compound, system, theory, remark, result
zinc interstitial near the heterointerface of an amorphous HfO2 film on amorphous In3GaZn2O8, "2.9 Å into the amorphous HfO2 from interface 2, bonded to 5 O at charge +2", TASK, one site in one model; shallow levels aren't counted, stable charge across the gap of amorphous In3GaZn2O8 2 e
an O vacancy in amorphous In-Ti oxide (In:Ti = 5:1), -, HISS, "a learned potential made the glass; leaves out levels buried in the valence band; some of its traps are shallow in r2SCAN, and may ionise in a larger cell", standard deviation over sites of the filled Kohn-Sham defect level (charge 0) 0.47 eV